Simulation summary

compound & space group & theory & formation enthalpy [eV/atom] \\
\hline
WRb3O3F3 & R3, No. 146 & r2SCAN & -2.74 \\
SnPuNa2Te4 & P2/m, No. 10 & r2SCAN+rVV10 & -0.96 \\
InHfCu2 & Fm-3m, No. 225 & r2SCAN & -0.21 \\
InScSeS & R3m, No. 160 & r2SCAN & -1.42 \\
Si2BP & I-42d, No. 122 & r2SCAN & -0.20 \\
FePd4Cu & Cmmm & r2SCAN & -0.16 \\
In2Ti8Sb & C2/m, No. 12 & r2SCAN & -0.26 \\
Sr2Pd3ZnSi4 & P-4m2 & r2SCAN & -0.64 \\